Calculations on RbZn4P3 [No. 166] with LAK yield a density of 4.28 g/cc and a decomposition energy (negative if stable) of -11 meV/atom.
Calculations on Li2ZnH4 [No. 227] with DFT-PBE yield a density of 2.27 g/cc, a decomposition energy (negative if stable) of 35 meV/atom and a cohesive energy per atom of 2.12 eV per atom.
With DFT-r2SCAN, we obtain for Zr4AlAs [No. 107] a density of 6.36 g/cc, a decomposition energy (negative if stable) of 77 meV/atom, a cohesive energy per atom of 5.54 eV per atom and a N(EF) of 0.54 per eV per atom.
Calculations on LiGeSbO5 [No. 2] with DFT-r2SCAN yield a density of 5.00 g/cc and a cohesive energy per atom of 4.61 eV per atom.
Calculations on beta-InSe with vdW-DF3-opt2 yield a density of 5.41 g/cc and a decomposition energy (negative if stable) of -16 meV/atom. Experimentally, it has a density of 5.55 g/cm³ (hexagonal).
With r²SCAN+D3, we obtain for I [No. 139] a density of 5.44 g/cc, a decomposition energy (negative if stable) of 131 meV/atom and a N(EF) of 0.46 per eV per atom. As measured, I (I2 molecular solid, Cmce) has a density of 4.93 g/cm³ (298 K).
Calculations on LiSrBi [Pnma] with r²SCAN+D3 yield a density of 5.94 g/cc and a decomposition energy (negative if stable) of -93 meV/atom.
Calculations on EuGdAgS3 [C2/m] with r²SCAN+rVV10 yield a density of 6.21 g/cc, a decomposition energy (negative if stable) of 65 meV/atom, a cohesive energy per atom of 5.01 eV per atom and a N(EF) of 0.10 per eV per atom.
Calculations on Ba4Bi2S [No. 122] with DFT-PBE yield a density of 5.80 g/cc, a decomposition energy (negative if stable) of 48 meV/atom and a cohesive energy per atom of 3.48 eV per atom.
Calculations on PdTeS [No. 7] with r²SCAN+rVV10 yield a density of 6.39 g/cc, a decomposition energy (negative if stable) of 51 meV/atom and a cohesive energy per atom of 3.64 eV per atom.
With DFT-r2SCAN, we obtain for LaIrSi [No. 198] a density of 9.05 g/cc, a decomposition energy (negative if stable) of -68 meV/atom, a cohesive energy per atom of 6.34 eV per atom and a N(EF) of 0.31 per eV per atom.
Calculations on ScPtP [No. 216] with r²SCAN+rVV10 yield a density of 8.39 g/cc, a decomposition energy (negative if stable) of 143 meV/atom and a cohesive energy per atom of 5.85 eV per atom.